ZnCu3Rb2F12 (space group R-3m); DFT-r2SCAN; plasma frequency 1.19 eV; rms Fermi velocity 1.64 ×10⁵ m/s; resistivity times mean free path 73.7 ×10⁻¹⁶ Ω m²; lowest plasma frequency 0.10 eV; highest plasma frequency 1.46 eV; resistivity times mean free path along best axis 49.4 ×10⁻¹⁶ Ω m²
IrNiY2Si4 (space group Amm2); DFT-r2SCAN; plasma frequency 4.53 eV; rms Fermi velocity 5.87 ×10⁵ m/s; resistivity times mean free path 15.1 ×10⁻¹⁶ Ω m²; lowest plasma frequency 2.59 eV; highest plasma frequency 5.31 eV; resistivity times mean free path along best axis 10.8 ×10⁻¹⁶ Ω m²
Zn2Pt3Sc2 (space group C2/m); DFT-r2SCAN; plasma frequency 4.28 eV; rms Fermi velocity 5.25 ×10⁵ m/s; resistivity times mean free path 15.9 ×10⁻¹⁶ Ω m²; lowest plasma frequency 3.65 eV; highest plasma frequency 5.05 eV; resistivity times mean free path along best axis 12.7 ×10⁻¹⁶ Ω m²
Bi3PdSr (space group Pmn21); r²SCAN+rVV10; plasma frequency 3.65 eV; rms Fermi velocity 5.54 ×10⁵ m/s; resistivity times mean free path 23.2 ×10⁻¹⁶ Ω m²; lowest plasma frequency 3.51 eV; highest plasma frequency 3.84 eV; resistivity times mean free path along best axis 21.8 ×10⁻¹⁶ Ω m²
Sc8AsTe4Se3 (space group R-3m); DFT-r2SCAN; plasma frequency 2.84 eV; rms Fermi velocity 3.90 ×10⁵ m/s; resistivity times mean free path 25.9 ×10⁻¹⁶ Ω m²; lowest plasma frequency 1.99 eV; highest plasma frequency 3.19 eV; resistivity times mean free path along best axis 21.0 ×10⁻¹⁶ Ω m²
VNiRbS3 (space group P21/m); DFT-r2SCAN; plasma frequency 1.28 eV; rms Fermi velocity 1.45 ×10⁵ m/s; resistivity times mean free path 51.7 ×10⁻¹⁶ Ω m²; lowest plasma frequency 0.38 eV; highest plasma frequency 1.89 eV; resistivity times mean free path along best axis 27.7 ×10⁻¹⁶ Ω m²
Ba3O (space group Cmme); r²SCAN+rVV10; plasma frequency 1.53 eV; rms Fermi velocity 2.36 ×10⁵ m/s; resistivity times mean free path 54.4 ×10⁻¹⁶ Ω m²; lowest plasma frequency 0.96 eV; highest plasma frequency 2.06 eV; resistivity times mean free path along best axis 31.2 ×10⁻¹⁶ Ω m²
IrZr2Ge (space group P21/m); DFT-r2SCAN; plasma frequency 3.85 eV; rms Fermi velocity 3.59 ×10⁵ m/s; resistivity times mean free path 13.6 ×10⁻¹⁶ Ω m²; lowest plasma frequency 3.14 eV; highest plasma frequency 4.34 eV; resistivity times mean free path along best axis 12.2 ×10⁻¹⁶ Ω m²
AlZnIr2Co2Hf2 (space group P-4m2); DFT-r2SCAN; plasma frequency 3.85 eV; rms Fermi velocity 5.91 ×10⁵ m/s; resistivity times mean free path 20.4 ×10⁻¹⁶ Ω m²; lowest plasma frequency 3.82 eV; highest plasma frequency 3.91 eV; resistivity times mean free path along best axis 20.4 ×10⁻¹⁶ Ω m²
Zn8CuNi2 (space group C2/m); DFT-r2SCAN; plasma frequency 6.66 eV; rms Fermi velocity 8.37 ×10⁵ m/s; resistivity times mean free path 9.95 ×10⁻¹⁶ Ω m²; lowest plasma frequency 6.00 eV; highest plasma frequency 7.44 eV; resistivity times mean free path along best axis 8.84 ×10⁻¹⁶ Ω m²
Bi3In5 (space group I4/mcm); r²SCAN+rVV10; plasma frequency 4.13 eV; rms Fermi velocity 5.89 ×10⁵ m/s; resistivity times mean free path 18.9 ×10⁻¹⁶ Ω m²; lowest plasma frequency 3.79 eV; highest plasma frequency 4.29 eV; resistivity times mean free path along best axis 18.3 ×10⁻¹⁶ Ω m²
Ba2Pd3InSb4 (space group P-4m2); r²SCAN+rVV10; plasma frequency 3.04 eV; rms Fermi velocity 4.87 ×10⁵ m/s; resistivity times mean free path 28.3 ×10⁻¹⁶ Ω m²; lowest plasma frequency 1.73 eV; highest plasma frequency 3.52 eV; resistivity times mean free path along best axis 21.8 ×10⁻¹⁶ Ω m²